amorphous oxide of In and Zn in the atomic ratio 1:1, Zn atom (bonded to 4 O; 3.32 Å from the defect) at an O vacancy holding one H (charge +1; as H on metal; the missing O was bonded to 3 In and 1 Zn; nearest metals Zn at 1.8 Å, In at 2.2 Å, In at 2.3 Å, In at 2.8 Å and In at 2.9 Å)
functional: LAK on r2SCAN geometries
remark: such values missed their lab check; a learned potential made the glass; the sign means little, as η is near 1
C_Q (e²qQ/h) of ⁶⁷Zn: -17.4 MHz